[HSE06 on r²SCAN geometries] a-In-Ga-O (cation ratio In:Ga = 1:1), Ga atom (bonded to 4 O; 2.76 Å from the defect) at an O vacancy (charge +2; the missing O was bonded to 3 Ga; nearest metals Ga at 2.2 Å, Ga at 2.2 Å, Ga at 2.8 Å, Ga at 2.9 Å and Ga at 3.5 Å) (remark: such values missed their lab check; a learned potential made the glass): quadrupole interaction constant C_Q of the ⁷¹Ga nucleus = 17.4 MHz
[r²SCAN] amorphous indium gallium zinc oxide with an atomic ratio of In:Ga:Zn = 2:3:1, Ga atom (bonded to 4 O; 2.86 Å from the defect) at interstitial H (charge -1; as a hydroxyl; nearest metals Ga at 2.3 Å, Zn at 2.5 Å, Zn at 2.8 Å, Ga at 2.9 Å and In at 2.9 Å) (remark: such values missed their lab check; a learned potential made the glass; it may ionize in a larger cell; metals trap two of the electrons, and in HSE06 such forms are almost never as stable as charge +1): quadrupole interaction constant C_Q of the ⁷¹Ga nucleus = -13.8 MHz, quadrupole asymmetry parameter η = 0.67
[HSE06 on r²SCAN geometries] amorphous In-Ga oxide (In:Ga = 1:2), Ga atom (bonded to 4 O; to 5 O without the defect; 2.55 Å from the defect) at an O vacancy (charge 0; the missing O was bonded to 2 In and 2 Ga; nearest metals Ga at 1.5 Å, In at 1.8 Å, In at 2.2 Å, Ga at 2.5 Å and Ga at 3.7 Å) (remark: such values missed their lab check; a learned potential made the glass): quadrupole interaction constant C_Q of the ⁷¹Ga nucleus = 24.3 MHz
[r²SCAN] amorphous In-Ga oxide (In:Ga = 1:5), Ga atom (neighbours O at 1.85, 1.85 and 1.95 Å; H at 1.54 Å; nearest metal In at 2.95 Å; 1.54 Å from the defect) at an O vacancy holding one H (charge -1; as H on metal; the missing O was bonded to 1 In and 2 Ga; nearest metals In at 1.8 Å, Ga at 2.0 Å, Ga at 2.2 Å, Ga at 3.3 Å and Ga at 3.5 Å) (remark: such values missed their lab check; a learned potential made the glass; metals trap two of the electrons, and in HSE06 such forms are almost never as stable as charge +1): quadrupole interaction constant C_Q of the ⁷¹Ga nucleus = -27.4 MHz, quadrupole asymmetry parameter η = 0.60
[r²SCAN] amorphous indium gallium zinc oxide with an atomic ratio of In:Ga:Zn = 1:4:1, Ga atom (bonded to 4 O; 3.31 Å from the defect) at interstitial H (charge -1; as H on metal; nearest metals Ga at 1.6 Å, Ga at 1.8 Å, Zn at 2.8 Å, Ga at 3.1 Å and In at 3.2 Å) (remark: such values missed their lab check; a learned potential made the glass; usually not the lowest form at this charge): quadrupole interaction constant C_Q of the ⁷¹Ga nucleus = -14.7 MHz, quadrupole asymmetry parameter η = 0.64
[r²SCAN with semicore states] amorphous Ga-Zn oxide (Ga:Zn = 2:1), Ga atom (bonded to 4 O at 1.78 to 1.88 Å), defect-free, quenched sample 4 (remark: such values missed their lab check; a learned potential made the glass): quadrupole interaction constant C_Q of the ⁷¹Ga nucleus = 31.5 MHz
[r²SCAN] amorphous Ga₂O₃ (a-Ga₂O₃), Ga atom (bonded to 5 O; 3.92 Å from the defect) at interstitial H (charge -1; as a hydroxyl; nearest metals Ga at 2.4 Å, Ga at 2.5 Å, Ga at 2.7 Å, Ga at 2.9 Å and Ga at 3.2 Å) (remark: such values missed their lab check; a learned potential made the glass; metals trap two of the electrons; includes a lasting rearrangement of the glass): quadrupole interaction constant C_Q of the ⁷¹Ga nucleus = 9.9 MHz, quadrupole asymmetry parameter η = 0.38
[LAK on r²SCAN geometries] a-Ga-Zn-O (cation ratio Ga:Zn = 1:5), Ga atom (bonded to 5 O at 1.85 to 2.21 Å), melt-quench model no. 6, without defects (remark: such values missed their lab check; a learned potential made the glass): quadrupole interaction constant C_Q of the ⁷¹Ga nucleus = 15.6 MHz
[r²SCAN] amorphous indium gallium zinc oxide with an atomic ratio of In:Ga:Zn = 1:2:1, Ga atom (bonded to 5 O; 2.38 Å from the defect) at interstitial H (charge +1; as a hydroxyl; nearest metals Ga at 2.4 Å, Zn at 2.6 Å, Ga at 2.7 Å, Ga at 3.3 Å and In at 3.4 Å) (remark: such values missed their lab check; a learned potential made the glass): quadrupole interaction constant C_Q of the ⁷¹Ga nucleus = -11.7 MHz, quadrupole asymmetry parameter η = 0.56
[r²SCAN] low-density non-crystalline InGaZnO₄ (mass density 5.24 g/cm³), Ga atom (bonded to 4 O; 3.49 Å from the defect) at an O vacancy holding two H (charge 0; as two H on metals; the missing O was bonded to 1 In, 1 Ga and 1 Zn; nearest metals Ga at 1.7 Å, Zn at 2.0 Å, In at 2.6 Å, Zn at 3.0 Å and In at 3.6 Å) (remark: such values missed their lab check; a learned potential made the glass; includes a lasting rearrangement of the glass): quadrupole interaction constant C_Q of the ⁷¹Ga nucleus = 6.6 MHz, quadrupole asymmetry parameter η = 0.43
[r²SCAN with semicore states] a-In-Ga-O (cation ratio In:Ga = 2:1), Ga atom (bonded to 4 O at 1.78 to 1.91 Å), melt-quench model no. 7, without defects (remark: such values missed their lab check; a learned potential made the glass): quadrupole interaction constant C_Q of the ⁷¹Ga nucleus = -25.9 MHz
[HSE06 on r²SCAN geometries] amorphous indium gallium zinc oxide with an atomic ratio of In:Ga:Zn = 3:2:1, Ga atom (bonded to 4 O; 3.58 Å from the defect) at interstitial H (charge +1; as a hydroxyl; nearest metals Zn at 2.4 Å, In at 2.6 Å, Zn at 2.8 Å, Ga at 3.2 Å and Ga at 3.4 Å) (remark: such values missed their lab check; a learned potential made the glass): quadrupole interaction constant C_Q of the ⁷¹Ga nucleus = 22.7 MHz